Calculated properties

r²SCAN gives the barium strontium tungsten oxide Ba2SrWO6 [Fm-3m] a density of 6.68 g/cc, a decomposition energy (negative if stable) of 23 meV per atom and a cohesion energy of 6.06 eV atom⁻¹. r2SCAN+rVV10 predicts that ScWP2 [P3] has a density of 7.09 g/cc, a decomposition energy (negative if stable) of 177 meV per atom, a cohesion energy of 5.82 eV atom⁻¹ and a DOS at E_F of 0.26 per eV per atom.